We ran B3LYP-D4/C-PCM with no outer waters on aqueous [Cd(C2H8N2)2(H2O)2]²⁺ (distorted octahedral, singlet, ligand bound by 4 amine N; ligand, in any protonation state: ethylenediamine) and found that its shortest bond length from Cd to the ligand's amine N is 2.336 Å, its longest cadmium–amine N bond length is 2.370 Å and its r(Cd–O_water) is 2.503 Å.